{"compound": "AuAl2", "space_group": "Fm-3m", "system": "Sb impurity, rich limits from the elemental reference phases or the onset of spontaneous vacancy formation, neglecting secondary compound phases", "method": "r²SCAN", "remark": "this method missed its lab check", "Au-rich equilibrium activation enthalpy of diffusion via V_Al, with its most stable site as the zero of energy [eV]": 1.93, "Q (V_Al mechanism, equilibrium, Al-rich, from the most stable site) [eV]": 3.56}
{"compound": "NbAl3", "space_group": "I4/mmm", "system": "Hf impurity, rich limits from the elemental reference phases or the onset of spontaneous vacancy formation, neglecting secondary compound phases", "method": "PBEsol on r2SCAN geometries", "remark": "the same calculation in r2SCAN missed its lab check; this route is in doubt", "Nb-rich equilibrium activation enthalpy of diffusion via V_Al, with its most stable site as the zero of energy [eV]": 2.80, "Q (V_Al mechanism, equilibrium, Al-rich, from the most stable site) [eV]": 5.63}